DFT results

compound & space group & method & lattice vibrational free energy at 50 K [meV per atom] & lattice vibrational free energy at 100 K [meV per atom] & lattice vibrational free energy at 200 K [meV per atom] & lattice vibrational free energy at 298 K [meV per atom] & lattice vibrational free energy at 600 K [meV per atom] & lattice vibrational free energy at 1000 K [meV per atom] \\
\hline
Ca5FeO6 & C2/m & r²SCAN+U & 54 & 53 & 45 & 27 & -64 & -243 \\
Mg4P6N12Se & I-43m & r2SCAN & 105 & 104 & 99 & 90 & 31 & -97 \\
NiV2Te2O10 & P-1 & r²SCAN+U & 71 & 70 & 61 & 45 & -38 & -203 \\
InS & P63/mmc & r²SCAN+rVV10 & 33 & 28 & 8 & -23 & -159 & -399 \\